compound & symmetry & system & theory & remark & result \\
\hline
a-InGaZnO4 obtained at a quenching rate of 270 K ps⁻¹ & - & Ga atom (bonded to 5 O; 3.80 Å from the defect) at an O vacancy with one H 4.0 Å away (charge +1; as H on metal; the missing O was bonded to 1 In and 2 Zn; the metals nearest to the vacant site are Zn at 1.8 Å, In at 2.2 Å, Zn at 2.3 Å, In at 2.8 Å and Ga at 3.1 Å) & HSE06 on r²SCAN geometries & such values missed their lab check; a learned potential made the glass; includes a lasting rearrangement of the glass & quadrupole interaction constant C_Q of the ⁷¹Ga nucleus 14.2 MHz \\
Al(C2H5)3* → Al(C2H5)2* + C2H5* on acac-precovered (2.5 nm⁻²) Al/Sc-terminated Al3Sc(111) & - & 2.03 nm² cell, acac: acetylacetonate & r²SCAN+rVV10//rev-vdW-DF2 & the same calculation in rev-vdW-DF2 missed its lab check on clean surfaces' barriers; the layer rearranges into a higher form than its reference, and a lower one may exist & activation energy from the adsorbed reactant 0.67 eV \\
rhodium silicide & Pnma & diffusion of interstitial Ni, short axis b, intermediate axis a, long axis c & RPBE on r²SCAN geometries & not checked against measurements & migration barrier E_m (∥ [010]) 1.51 eV; migration energy for three-dimensional diffusion 2.34 eV; solution energy at the highest saddle point, relative to bulk Ni 2.74 eV \\
vacant O site with H and F introduced, near the interface of amorphous Al2O3 on amorphous InGaZnO4 & - & in the amorphous Al2O3, 5.1 Å away from interface 1 & DFT-HSE06 & one site in one model; a metastable level; this method missed its lab check & E(+1/0) − E_V, with E_V of amorphous InGaZnO4 1.43 eV \\
addition MoOCl3(g) + Si2H6(g) → Mo(SiH3O)(SiH3)Cl3(g) & - & - & transition-state theory with Eckart tunneling on r²SCAN-D4//ωB97X-D3(BJ) (ωB97X-V for some structures) & not checked against measurements; may be far slower at low pressure & log₁₀ of the second-order rate constant (cm³ molecule⁻¹ s⁻¹) in the infinite-pressure limit at 100 °C -26.5; log₁₀ of the second-order rate constant (cm³ molecule⁻¹ s⁻¹) in the infinite-pressure limit at 200 °C -24.2; log₁₀ of the second-order rate constant (cm³ molecule⁻¹ s⁻¹) in the infinite-pressure limit at 300 °C -22.6; log₁₀ of the second-order rate constant (cm³ molecule⁻¹ s⁻¹) in the infinite-pressure limit at 400 °C -21.5 \\
OsAl & Pm-3m & P interstitial defect, ground-state configuration, P adjacent to 2 Al and 4 Os, P2 gas as the P reservoir & RPBE on rescaled r²SCAN geometries & not checked against measurements & solution energy E_sol excluding zero-point energy 2.81 eV; energy of dissolution (r2SCAN ZPVE included) 2.88 eV \\
corundum (alumina) & - & Os-on-Al substitution, charge +3, spin 1, about C1 symmetry, nucleus: O with 1 Os at 1.83 Å and 3 Al at 1.93 to 2.17 Å, 1.83 Å from the atom with the most spin & DFT-HSE06 & - & principal component of A(¹⁷O) with the smallest absolute value 5.01 MHz; intermediate-magnitude principal value of the ¹⁷O hyperfine tensor 7.92 MHz; largest-magnitude principal value of the ¹⁷O hyperfine tensor -20.6 MHz; core spin-polarisation contribution to A_iso(¹⁷O) 5.48 MHz \\
gaseous InC9H23N2O in the saturated vapor over solid In2(C7H17N2O)2(Me)4 (C7H17N2O has SMILES CN(C)CC([O-])CN(C)C) & - & ordered model of a disordered molecular crystal, space group P-1, Z = 1 (primitive cell) & rev-vdW-DF2 & this method missed its lab check on differences between like compounds; melting and decomposition are ignored; this method overstates metal-organics' vapor pressures, on average over tenfold; a very soft mode may overstate the entropy and pressure; this functional's sublimation energies depend on the pseudopotentials & vapour-phase mole fraction at the temperature where the vapour pressure reaches 1 Torr 0.22 \\
polar tetragonal (P4mm) BaTiO3(001) slab between the (001) faces of two short-circuited platinum electrodes & - & 17 cation planes, BaO-terminated, fcc Pt strained to the film, abrupt single-domain model, with Pb in place of all the outermost cations at the top interface & r²SCAN+rVV10 & not checked against measurements; such voltages were far off in lab checks, mostly with the wrong sign & (φ_n^top − φ_n^bottom)/e at zero displacement field -0.17 V \\
Ge(111), with one Br on each top Ge atom & - & etch step (*Ge)2GeBr2 → the surface without it + GeBr2(g) (GeBr2 leaving; once the site has reacted with 1 HBr), 1.25 nm² cell & r²SCAN+rVV10 & includes the strain of a crowded layer & zero-point energy correction to the activation energy -0.04 eV \\
hafnium oxide & Pca21 & Ti-on-Hf substitution paired with a Zr-on-Hf substitution, charge -1, spin 1/2, about C1 symmetry, nucleus: Ti with 7 O at 2.03 to 2.39 Å, part of the defect and with the most spin & r²SCAN on HSE06 geometries & not checked against measurements; the electron may be partly the host's own & ⁴⁷Ti quadrupolar coupling constant 54.2 MHz \\
the gas-phase ligand exchange Ta(N(CH3)2)5 + BH3 → TaH(N(CH3)2)4 + BH2N(CH3)2 & - & - & ωB97M-V//ωB97X-D3(BJ) & - & quantum tunnelling correction factor at 100 °C from the Eckart model for the highest transition state 1; quantum tunnelling correction factor at 200 °C from the Eckart model for the highest transition state 1; quantum tunnelling correction factor at 300 °C from the Eckart model for the highest transition state 1; quantum tunnelling correction factor at 400 °C from the Eckart model for the highest transition state 1 \\